HSE06 predicts that Pb substituting for Bi (site 2 of 2) in a sheet of SnGeBi4Te8 (1 in 8) has a computed maximum bandgap in the neighbourhood of the Fermi energy of 0.916 eV and a computed HOMO-LUMO gap of 0.000 eV.
PBEsol predicts that Cd substituting for In in tetragonal ordered In<sub>0.25</sub>Ga<sub>0.25</sub>Al<sub>0.5</sub>Sb in I-4 (site fraction 1/5) has a computed maximum bandgap in the neighbourhood of the Fermi energy of 0.577 eV and a computed HOMO-LUMO gap of 0.000 eV.
PBE0 predicts that Pb4Sn2S3Se3 in Pmm2 (remark: doubtful: the k-mesh, or the interpolation on it, may be too coarse) has a computed maximum bandgap in the neighbourhood of the Fermi energy of 0.876 eV and a computed HOMO-LUMO gap of 0.876 eV.
HSE06 predicts that V$_\text{In}$ (q = 0) (site 2 of 4) in In$_{2}$GaAlP$_{4}$ in Pm (32-atom supercell) has a computed maximum bandgap in the neighbourhood of the Fermi energy of 1.608 eV and a computed HOMO-LUMO gap of 0.000 eV. In the lab, undoped Al0.25Ga0.25In0.5P (alloy, F-43m) shows a band gap of 2.25 eV (disordered alloy, at direct-indirect crossover composition).